Simulation summary

| Compound | Functional | Remark | Result |
|---|---|---|---|
| elementary step CH3CO* + O* → CH2CO* + OH* on Ru(10-15) | harmonic transition-state theory on rev-vdW-DF2 | this method missed its lab check on barriers | log10(kf/s⁻¹) at 200 °C, per site at unit coverages 2.0; log10(kf/s⁻¹) at 300 °C, per site at unit coverages 3.7; log10(kf/s⁻¹) at 400 °C, per site at unit coverages 5.0; log10(k_rev/s⁻¹) at 300 °C, per site at unit coverages 5.0 |
| reaction MoHCp(CO)2* → MoCp(CO)2* + H* on Mo(110) | harmonic transition-state theory on r2SCAN+rVV10//rev-vdW-DF2 | the same calculation in rev-vdW-DF2 missed its lab check on barriers | log10 kf(200 °C) in s⁻¹ 12.6; log10 kf(300 °C) in s⁻¹ 12.8; log10 kf(400 °C) in s⁻¹ 12.9; log10(k_rev/s⁻¹) at 300 °C, per site at unit coverages 8.4 |